First-principles data

At the RPBE on rescaled PBEsol geometries level, a free-standing 0.61 nm diameter [110] nanowire of Ni in Fm-3m (7 atoms per repeat, 300 K, current along the wire) (remark: not checked against measurements) shows a ballistic conductance of 7.91 G₀, a Sharvin conductance per unit cross section GSh/A of 1.96 ×10¹⁵ S/m², a ballistic conductance per area normalized to the bulk value of 1.13, a conductivity ratio σ/σ_bulk assuming equal, constant relaxation times of 1.14 and a majority-spin fraction of the ballistic conductance of 32 %.